Calculations on aminated monoclinic HfO2(001), with 3.8 bridging NH2 and 3.8 bridging OH per nm², after adsorbing 3.8 HCl per nm² (1.05 nm² cell) with r²SCAN+rVV10 (remark: a rebuilt layer, which a real surface needn't reach; the starting surface has a lower form) yield a mean Bader charge before modification of surface N bonded to 1 H of the added atoms of -1.33 e, a mean net atomic charge (Bader) after modification, surface N with 1 added H neighbors of -1.18 e, a mean N–Hf back-bond length before modification, for back bonds that stay intact, surface N bonded to 1 of the added H of 2.200 Å and a final mean length of surviving N–Hf back bonds at surface N coordinated by 1 added H of 2.361 Å.

Calculations on OH-bearing a-Al2O3 + 0.9 HF(ads)/nm² in a rearranged geometry (1.11 nm² cell) with r²SCAN+rVV10 (remark: a rebuilt layer, which a real surface needn't reach; one patch of a glass that a learned potential made) yield a mean Bader charge before modification of surface O bonded to 1 H of the added atoms of -1.71 e, a mean net atomic charge (Bader) after modification, surface O with 1 added H neighbors of -1.53 e, a mean O–Al back-bond length before modification, for back bonds that stay intact, surface O bonded to 1 of the added H of 1.959 Å and a final mean length of surviving O–Al back bonds at surface O coordinated by 1 added H of 1.896 Å.

Calculations on initially bare anatase TiO2(101), after replacing 7.8 O per nm² by S (1.16 nm² cell) with r²SCAN+rVV10 yield a mean Bader charge before modification of surface Ti bonded to 2 S of the added atoms of 2.31 e, a mean net atomic charge (Bader) after modification, surface Ti with 2 added S neighbors of 2.09 e, a mean Ti–O back-bond length before modification, for back bonds that stay intact, surface Ti bonded to 2 of the added S of 1.963 Å and a final mean length of surviving Ti–O back bonds at surface Ti coordinated by 2 added S of 1.933 Å.

Calculations on β-Si3N4(0001) with 6.0 NH2 and 6.0 NH per nm², after adsorbing 2.7 HF per nm² (1.50 nm² cell) with r²SCAN+rVV10 yield a mean Bader charge of lifted surface N bonded to 2 H from the added atoms, before modification of -1.57 e and an average Bader atomic charge after the modification, for lifted surface N bonded to 2 of the added H of -1.13 e.

With r²SCAN+rVV10, we obtain for a Si(100)-(2×1) slab with one H per dimer atom, after 3.4 HF molecules per nm² are adsorbed (1.18 nm² cell) (remark: a rebuilt layer, which a real surface needn't reach) a mean Bader charge before modification of surface Si bonded to 1 H of the added atoms of 0.51 e, a mean net atomic charge (Bader) after modification, surface Si with 1 added H neighbors of 1.21 e, a dbb(Si–Si), mean over intact back bonds, before modification, surface Si bonded to 1 added H of 2.358 Å and a post-modification average Si–Si back-bond distance (unbroken bonds) at surface Si sites with 1 added H of 2.337 Å.

Calculations on silanol-terminated alpha-cristobalite SiO2 (101) surface (4.9 single OH/nm²) after a HF uptake of 0.6 molecules/nm² (1.63 nm² cell) with r²SCAN+rVV10 yield a mean Bader charge of lifted surface O bonded to 1 H from the added atoms, before modification of -1.46 e and an average Bader atomic charge after the modification, for lifted surface O bonded to 1 of the added H of -1.19 e.

With r²SCAN+rVV10, we obtain for initially bare amorphous InGaZnO4, after adsorbing 7.7 HBr per nm² (1.16 nm² cell) (remark: a rebuilt layer, which a real surface needn't reach; one patch of a glass that a learned potential made) a mean Bader charge of lifted surface In bonded to 3 Br from the added atoms, before modification of 1.84 e, an average Bader atomic charge after the modification, for lifted surface In bonded to 3 of the added Br of 1.56 e, a d_avg of uncleaved indium–oxygen back bonds before the surface is modified (surface In subsequently raised and coordinated by 3 added Br) of 2.001 Å and a mean d(In–O) of intact back bonds after modification (lifted surface In bearing 3 added Br) of 2.126 Å.

Calculations on initially bare Cu(110), after adsorbing 16.7 S per nm² (0.72 nm² cell) with r²SCAN+rVV10 (remark: a rebuilt layer, which a real surface needn't reach) yield a mean Bader charge of lifted surface Cu bonded to 3 S from the added atoms, before modification of -0.01 e, an average Bader atomic charge after the modification, for lifted surface Cu bonded to 3 of the added S of 0.48 e, a mean length before the modification step of the back bonds to copper that remain intact, at a lifted surface copper atom bonded to 3 of the added sulfur atoms of 2.485 Å and an average length of the intact Cu–Cu back bonds after surface modification, for a lifted surface Cu bonded to 3 added S of 2.749 Å.

Calculations on the (10-10) surface of wurtzite ZnO with 0.7 HCl per nm² adsorbed on the bare surface (1.34 nm² cell) with r²SCAN+rVV10 yield a mean Bader charge before modification of surface Zn bonded to 1 Cl of the added atoms of 1.24 e, a mean net atomic charge (Bader) after modification, surface Zn with 1 added Cl neighbors of 1.28 e, a mean Zn–O back-bond length before modification, for back bonds that stay intact, surface Zn bonded to 1 of the added Cl of 1.888 Å and a final mean length of surviving Zn–O back bonds at surface Zn coordinated by 1 added Cl of 1.970 Å.

With r²SCAN+rVV10, we obtain for the initially bare AlN(10-10) surface at HBr coverage of 3.2 nm⁻² (0.93 nm² cell) a mean Bader charge before modification of surface Al bonded to 1 Br of the added atoms of 2.43 e, a mean net atomic charge (Bader) after modification, surface Al with 1 added Br neighbors of 2.47 e, a mean Al–N back-bond length before modification, for back bonds that stay intact, surface Al bonded to 1 of the added Br of 1.810 Å and a final mean length of surviving Al–N back bonds at surface Al coordinated by 1 added Br of 1.874 Å.

Calculations on initially clean RuAl(110) after adsorption of 12.0 Cl atoms per nm² (1.00 nm² cell) with r²SCAN+rVV10 (remark: a rebuilt layer, which a real surface needn't reach; r2SCAN+rVV10's magnetism here may be an artefact) yield a mean Bader charge of lifted surface Al bonded to 4 Cl from the added atoms, before modification of 1.72 e and an average Bader atomic charge after the modification, for lifted surface Al bonded to 4 of the added Cl of 2.47 e.

With r²SCAN+rVV10, we obtain for hydroxylated monoclinic ZrO2(-111), with 4.5 bridging OH per nm², after replacing 3.0 OH per nm² by Br (1.33 nm² cell) a mean Bader charge before modification of surface Zr bonded to 1 Br of the added atoms of 2.68 e, a mean net atomic charge (Bader) after modification, surface Zr with 1 added Br neighbors of 2.64 e, a mean Zr–O back-bond length before modification, for back bonds that stay intact, surface Zr bonded to 1 of the added Br of 2.174 Å and a final mean length of surviving Zr–O back bonds at surface Zr coordinated by 1 added Br of 2.156 Å.